First-principles data

compound  space group  experiment  method  remark  result
ludwigite-type Ni2AlO2(BO3)  -  -  DFT-HSE06  -  electronic permittivity 3.60; refractive index 1.90; birefringence 0.106; reflectance below the gap 0.096; electronic polarisability 8.88 Å³ per formula unit
GaNbF6  R-3  -  DFT-r2SCAN  has imaginary modes  electronic permittivity 2.56; refractive index 1.60; birefringence 0.064; reflectance below the gap 0.053; electronic polarisability 11.5 Å³ per formula unit; highest polar longitudinal frequency 696 cm-1
BiGaCr2S6  P21/m  -  DFT-HSE06  -  electronic permittivity 7.92; refractive index 2.81; birefringence 0.278; reflectance below the gap 0.226; electronic polarisability 34.3 Å³ per formula unit
Sr3B2N4  Pm-3m, No. 221  -  DFT-r2SCAN  -  electronic permittivity 3.88; ionic permittivity 10.6; refractive index 1.97; birefringence 0.000; reflectance below the gap 0.107; electronic polarisability 17.3 Å³ per formula unit
Hf2TiPt4Sb4  I-42m, No. 121  -  DFT-r2SCAN  -  electronic permittivity 16.4; ionic permittivity 2.93; refractive index 4.05; birefringence 0.103; reflectance below the gap 0.365; electronic polarisability 49.2 Å³ per formula unit
Sr3InAlO6  R-3c, No. 167  -  DFT-HSE06  -  electronic permittivity 3.55; refractive index 1.88; birefringence 0.075; reflectance below the gap 0.094; electronic polarisability 16.3 Å³ per formula unit
La4Zr3O12  P1, No. 1  -  DFT-r2SCAN  -  electronic permittivity 4.44; ionic permittivity 21.2; refractive index 2.11; birefringence 0.045; reflectance below the gap 0.127; electronic polarisability 35.6 Å³ per formula unit
KMnO4  Pnma  refractive index 1.59 (orthorhombic, at 589 nm, 298 K, anisotropic crystal)  DFT-HSE06  -  electronic permittivity 2.74; refractive index 1.66; birefringence 0.031; reflectance below the gap 0.061; electronic polarisability 8.24 Å³ per formula unit